Task: estimate the HSE06 result for MgPd$_{3}$O$_{7}$ (R-3).
Answer: calculated band gap 2.9 eV

Task: estimate the r2SCAN+rVV10 result for Sr7Bi3O2 (I4/mmm).
Answer: bulk modulus 40 GPa

Task: estimate the r2SCAN+rVV10 result for Ba$_{4}$InSb$_{3}$O$_{12}$ (I4$_{1}$/amd).
Answer: mean energy of the longitudinal polar phonons 53 meV and static permittivity behind the polarons 32.3

Task: estimate the strained cells' levels (r2SCAN, without spin-orbit coupling) result for K$_{4}$CdGa$_{12}$Sb$_{6}$P$_{4}$ (I-43m) (temperature: 900, bands: hse06, carriers: electrons, doping: 19).
Answer: electrons' deformation potential 1.5 eV

Q: What does HSE06 give for anatase (titanium dioxide)?
A: The complexity factor of the electrons in HSE06 is 1.6, the electron mass in HSE06, in the lightest direction is 0.45 mₑ, the electron mass in HSE06, in the heaviest direction is 3.65 mₑ, the least vertical distance from the electrons' band to the next, near its edge, in HSE06 is 0.64 eV, the assured complexity factor of the electrons in HSE06 is 1.6 and the assured density-of-states mass of the electrons in HSE06 is 0.88 mₑ.

Task: estimate the r2SCAN result for Mo4ReSi3 (I4/mcm).
Answer: shear modulus 122 GPa and Young's modulus 319 GPa

Q: What does r2SCAN+rVV10 give for NaYSnTe$_{3}$ (C2/m)?
A: The calculated band gap is 0.7 eV.

Q: What does DD-r2SCANH with spin-orbit coupling give for ZnAl$_{2}$SiN$_{4}$ (I-42m)?
A: The excess of the least direct gap over the band gap by DD-r2SCANH is 0.23 eV.

Q: What does r2SCAN+U give for WBO$_{4}$ (I4$_{1}$/amd) (temperature: 300)?
A: The share of the heat-carrying phonons' scattering that is by four-phonon collisions at 300 K by the Boltzmann equation in r2SCAN+U is 3.0 % and the free path beyond which half of the heat is carried at 300 K by the Boltzmann equation in r2SCAN+U is 145.4 nm.

Q: What does HSE06 give for AlCr(BO$_{3}$)$_{2}$ (C2/m)?
A: The calculated least direct gap is 4.90 eV.

Q: What does LDA give for the half-Heusler TiNiSb(100) surface (no spin)?
A: The surface energy is 1.6 J/m².

Q: What does r2SCAN give for TlBiO$_{2}$ (I-4)?
A: The energy of formation is -1.1 eV per atom.

Task: estimate the HSE06 result for Pd$_{3}$SnO$_{8}$ (P2/m).
Answer: calculated band gap 2.2 eV

Q: What does r2SCAN give for Ni$_{4}$GaO$_{8}$ (I-4m2)?
A: The volume is 10 Å³ per atom.

Task: estimate the r2SCAN result for the Sc$_{5}$Ge$_{3}$(11-22) surface (P6$_{3}$/mcm).
Answer: surface energy 1.4 J/m²

Q: What does r2SCAN+rVV10 give for CdSn2I6 (R-3)?
A: The density is 5.23 g/cm³, the energy above competing phases is 8 meV/atom and the cohesive energy is 2.46 eV/atom.

Task: estimate the r2SCAN+rVV10 result for GeSiSe$_{3}$ (C2/m).
Answer: energy of formation -0.3 eV per atom

Task: estimate the HSE06 result for Cd4Se3S (P63mc).
Answer: calculated band gap 1.7 eV

Q: What does r2SCAN give for Ca3(BO3)2 (Pnnm)?
A: The mean linear thermal expansion at 300 K in the full quasi-harmonic approximation by r2SCAN is 8.7 10⁻⁶/K, the share of the positive part of the expansion at 300 K that modes with a negative Grüneisen parameter cancel, by r2SCAN is 6 % and the mismatch between 17 × 10⁻⁶/K and the mean linear thermal expansion at 300 K by r2SCAN is 8.6 10⁻⁶/K.

Q: What does Boltzmann equation in r2SCAN give for cooperite (platinum(II) sulfide) (temperature: 300)?
A: The mean lattice thermal conductivity in r2SCAN at 300 K is 74.9 W/(m K), the lattice thermal conductivity in its worst direction at 300 K by the Boltzmann equation in r2SCAN is 73.17 W/(m K), the ratio of the best direction's lattice thermal conductivity to the worst's at 300 K by the Boltzmann equation in r2SCAN is 1.04, the mean width of the phonons, as a share of their frequency, at 300 K by the Boltzmann equation in r2SCAN is 0.21 % and the share of the lattice thermal conductivity that is tunnelling between modes at 300 K by the Boltzmann equation in r2SCAN is 0.09 %.

Q: What does r2SCAN+U give for Cu$_{3}$WO$_{6}$ (Ia-3)?
A: The bulk modulus is 182 GPa.

Task: estimate the r2SCAN result for NaSr2Nb5O10 (Pmc21).
Answer: density 5.88 g/cm³, energy above competing phases 20 meV/atom and cohesive energy 6.40 eV/atom

Experiment gives Cr2S3 (phase not stated) a formation enthalpy of -432.3 kJ/mol (298.15 K).
Task: estimate the r2SCAN result for rhombohedral chromium sesquisulfide.
Answer: energy of formation -1.1 eV per atom

Q: What does PBEsol give for Fe4GeSi3 (Im-3m)?
A: The energy of formation is -0.5 eV per atom.